Computed values

r2SCAN with spin–orbit coupling gives orthorhombic AgCeTlS3 (Cmcm) a r2SCAN gap with the coupling of 0.62 eV.
r2SCAN+rVV10 gives tetragonal Ta4SeS (P4mm) a resistivity times mean free path along worst axis of 38.0 ×10⁻¹⁶ Ω m².
r2SCAN+rVV10 predicts that trigonal CdAg2Cs3Br9 (P-3m1) has a field gradient Vzz (Ag) of -0.22 ×10²¹ V/m², a field gradient's asymmetry (Ag) of 0.00, a field gradient Vzz (Cd) of -0.45 ×10²¹ V/m² and a field gradient's asymmetry (Cd) of 0.00.
r2SCAN+U+rVV10 shifted to the HSE06 gap predicts that triclinic MnBa2KCl8 (P-1) has a refractive index at long wavelengths of 1.86, an electronic permittivity of 3.46, a refractive index at 589 nm of 2.31, a birefringence at long wavelengths of 0.193, a birefringence at 589 nm of 0.659 and an onset of direct absorption at 1 per μm of 2.10 eV.